First-principles data

When Sn_4 on fully CH3-terminated Si(111) (one CH3 on each top Si atom) (best structure from the search, no reaction with the substrate) is calculated with GGA-PBEsol (remark: the same calculation in r2SCAN+rVV10 missed its lab check), the binding energy per atom relative to isolated adatoms (positive = bound) is 2.19 eV and the energy cost of dividing into two surface-bound clusters with 2 and 2 atoms is 4.22 eV.
When Zn_4 cluster on the clean RuO2(110) surface (best structure from the search, no reaction with the substrate) is calculated with RPBE (remark: the same calculation in r2SCAN+rVV10 missed its lab check; the slab's magnetism may be an artefact), the binding energy per atom relative to isolated adatoms (positive = bound) is 0.34 eV, the reaction energy for cluster(N) → cluster(N−1) + isolated adatom, all adsorbed is 0.27 eV, the energy per atom above the bulk-metal reference is -0.10 eV, the binding energy per atom relative to free atoms (positive = bound) is 0.84 eV and the energy cost of dividing into two surface-bound clusters with 2 and 2 atoms is -0.71 eV.
We ran r²SCAN+rVV10 on a 2-atom Sn cluster on Mo(110), with half a layer of O in threefold hollows (2×1) (lowest form found, unreacted with the surface) (remark: this method missed its lab check) and found that its binding energy per atom relative to isolated adatoms (positive = bound) is 0.00 eV, its reaction energy for cluster(N) → cluster(N−1) + isolated adatom, all adsorbed is 0.00 eV and its binding energy per atom relative to free atoms (positive = bound) is 3.58 eV.
We ran rev-vdW-DF2 on a 3-atom Ta cluster on the hydroxylated m-HfO2 (-111) surface, with terminal and bridging OH coverages of 2.3 and 2.3 nm⁻² (lowest-energy structure found, surface reactions included) (remark: the same calculation in r2SCAN+rVV10 missed its lab check; may include a change of the surface itself; it reacts with the surface, and a lower structure may well be missing) and found that its binding energy per atom relative to isolated adatoms (positive = bound) is 1.97 eV.
We ran rev-vdW-DF2 on Mg_5 cluster on the clean InP(110) surface (best structure from the search, no reaction with the substrate) (remark: the same calculation in r2SCAN+rVV10 missed its lab check; the intact adatom is only metastable; a larger cell may hold a lower, longer shape; the flat form isn't level) and found that its binding energy per atom relative to isolated adatoms (positive = bound) is -0.09 eV.
When a supported W4 cluster on the bare (10-10) facet of ZnO in the wurtzite (B4) structure (best structure from the search, no reaction with the substrate) is calculated with GGA-PBEsol (remark: the same calculation in r2SCAN+rVV10 missed its lab check; rests on an intact structure that is metastable against reacting with the surface), the binding energy per atom relative to isolated adatoms (positive = bound) is 2.22 eV and the reaction energy for cluster(N) → cluster(N−1) + isolated adatom, all adsorbed is 3.45 eV.
When a 2-atom Pd cluster on bare β-Si3N4(0001) (best structure from the search, no reaction with the substrate) is calculated with GGA-PBEsol (remark: the same calculation in r2SCAN+rVV10 missed its lab check; the surface is metastable, as it has a lower form), the binding energy per atom relative to isolated adatoms (positive = bound) is -0.05 eV, the reaction energy for cluster(N) → cluster(N−1) + isolated adatom, all adsorbed is -0.11 eV, the energy per atom above the bulk-metal reference is -0.02 eV and the binding energy per atom relative to free atoms (positive = bound) is 4.46 eV.
We ran RPBE on Mn_6 cluster on the clean TiC(100) surface (best structure from the search, no reaction with the substrate) (remark: the same calculation in r2SCAN+rVV10 missed its lab check) and found that its binding energy per atom relative to isolated adatoms (positive = bound) is 0.95 eV, its reaction energy for cluster(N) → cluster(N−1) + isolated adatom, all adsorbed is 1.06 eV, its binding energy per atom relative to free atoms (positive = bound) is 2.48 eV, its energy cost of dividing into two surface-bound clusters with 4 and 2 atoms is 1.32 eV and its energy cost of dividing into two surface-bound clusters with 3 and 3 atoms is 1.76 eV.